| Crystal | Symmetry | Method | σ_abs/V for a small spherical nanoparticle in water at λ = 400–700 nm [μm²/μm³] | σ_abs/V for a small spherical nanoparticle in water at λ = 700–1350 nm [μm²/μm³] |
|---|---|---|---|---|
| Fe4Co3 | R-3m | r2SCAN | 14 | 6.4 |
| Co3Pt | Pmmn | r2SCAN | 10 | 3.4 |